Simulation summary

formula	space group	system	theory	remark	formation energy E_f [eV]
tetragonal Rh2ZnIn2	P4/mbm	neutral Zn on the In site, 30-atom supercell, referenced to the pure elements	DFT-LDA	doubtful: it includes the strain energy of another functional's geometry	0.51
orthorhombic TiW2MoAl12	Pmm2	neutral vacancy on the W sublattice (site 2 of 2), 32-atom supercell, referenced to the pure elements	r2SCAN meta-GGA	-	0.81
hexagonal Hf5Sn3	P6_3/mcm	neutral B at an interstitial site, 32-atom cell, Hf-rich growth conditions	DFT (PBEsol)	-	-2.21
tetragonal Sr2As	I4/mmm	neutral As interstitial, 30-atom cell, As-rich growth conditions	DFT (PBEsol)	doubtful	-0.82
monoclinic Zr4N5	C2/m	neutral vacancy on the Zr sublattice (site 1 of 2), 27-atom cell, N-rich growth conditions	r²SCAN+SOC	-	2.60
SnGe2Te3	P3m1	neutral Ge vacancy (site 1 of 2), 24-atom cell, from the pure elements	mBEEF	doubtful: it includes the strain energy of another functional's geometry	0.06
orthorhombic In2GaP3	Pmn2_1	neutral vacancy on the Ga sublattice, 24-atom supercell, referenced to the pure elements	SevenNet-l3i5 (machine-learned potential)	-	3.00
triclinic SrAuZn11	P-1	neutral vacancy on the Zn sublattice (next to 10 Zn), 26-atom supercell, referenced to the pure elements	SG4	doubtful: it includes the strain energy of another functional's geometry	1.00
cubic TiPdNi4	F-43m	neutral Ti on the Pd site, 24-atom supercell, referenced to the pure elements	OFR2	doubtful: it includes the strain energy of another functional's geometry	-0.94
orthorhombic MoVSe4	Pmma	neutral vacancy on the Mo sublattice, 24-atom supercell, referenced to the pure elements	DFT-LDA	doubtful: it includes the strain energy of another functional's geometry	3.72
trigonal HgZn2SeTe2	P3m1	neutral Hg on the Zn site (site 4 of 4), 36-atom supercell, referenced to the pure elements	r2SCAN meta-GGA	-	0.86
orthorhombic CoPdNi10	Imm2	neutral Pd on the Ni site (site 2 of 7), 36-atom supercell, referenced to the pure elements	BEEF-vdW	doubtful: it includes the strain energy of another functional's geometry	0.48
spinel cadmium indium selenide	Fd-3m	neutral In on the Cd site, 28-atom supercell, referenced to the pure elements	r2SCAN meta-GGA	-	0.69
hexagonal ScZrSnC	P-6m2	neutral Zr on the Sc site, 32-atom supercell, referenced to the pure elements	r2SCAN meta-GGA	-	-0.29
monoclinic Pb6S5Te	C2/m	neutral vacancy on the S sublattice (site 2 of 3), 36-atom supercell, referenced to the pure elements	DFT (PBEsol)	-	2.28
tetragonal Ti2WAl	P4/mmm	neutral Al on the W site, 32-atom supercell, referenced to the pure elements	r2SCAN meta-GGA	-	-0.72
orthorhombic Sr3Pd4Sb4	Pmmm	neutral Pd on the Sb site (10-fold site), 33-atom supercell, referenced to the pure elements	PET-OMat-S (machine-learned potential)	-	1.25
monoclinic CaMg2Zn9	C2/m	neutral Ca on the Mg site, 36-atom supercell, referenced to the pure elements	BEEF-vdW	doubtful: it includes the strain energy of another functional's geometry	-0.12
Rb2LiCdF6	Fm-3m	neutral Rb interstitial, 40-atom cell, from the pure elements	DFT-LDA	doubtful: it includes the strain energy of another functional's geometry	-2.41
trigonal In2Te	P-3m1	neutral In interstitial, 54-atom cell, In-rich growth conditions	r2SCAN meta-GGA	-	1.11
LaAgAl4Ge2	R-3m	neutral Ge vacancy, 32-atom cell, from the pure elements	LAK	doubtful: it includes the strain energy of another functional's geometry	1.53
monoclinic Hf2TiGeO8	P2/m	neutral vacancy on the O sublattice (next to 2 Ge and 1 Hf), 24-atom supercell, referenced to the pure elements	r2SCAN meta-GGA	-	5.30
rhombohedral YFeGe2	R-3m	neutral Ge on the Fe site, 32-atom supercell, referenced to the pure elements	r²SCAN+rVV10	not the ground state	1.19
trigonal HfTa3Nb2N6	P3m1	neutral vacancy on the Hf sublattice, 48-atom supercell, referenced to the pure elements	PET-OMAD-S (machine-learned potential)	-	1.73
tetragonal Ba2MoO4	I4/mmm	neutral B at an interstitial site, 35-atom supercell, referenced to the pure elements	vdW-DF2	doubtful: it includes the strain energy of another functional's geometry	7.25
tetragonal Sc8Ta	I4/mmm	neutral H at an interstitial site, 27-atom cell, Ta-rich growth conditions	r2SCAN meta-GGA	-	-0.83
orthorhombic In4NAs3	Amm2	neutral In on the As site (site 1 of 2), 32-atom supercell, referenced to the pure elements	SOGGA	doubtful: it includes the strain energy of another functional's geometry	1.26
PtPdTe3Se	-	neutral Se vacancy in a sheet, 24-atom cell, from the pure elements	rVV10	doubtful	0.56
rhombohedral ordered Ga0.5Al0.5As0.5Sb0.5	R3m	neutral Sb interstitial, 32-atom supercell, referenced to the pure elements	DFT (PBEsol)	doubtful	2.58
tetragonal Sc2TiZnN	P4/mmm	neutral N interstitial, 30-atom supercell, referenced to the pure elements	DFT (PBEsol)	-	-2.74
orthorhombic manganese ditelluride	Cmcm	neutral Te interstitial, 24-atom cell, Mn-rich growth conditions	r²SCAN+rVV10	doubtful: it includes the strain energy of another functional's geometry	3.25
orthorhombic CaLaNi4In2	Pmm2	neutral Ni on the Ca site, 32-atom supercell, referenced to the pure elements	MS-B86bl	doubtful: it includes the strain energy of another functional's geometry	2.13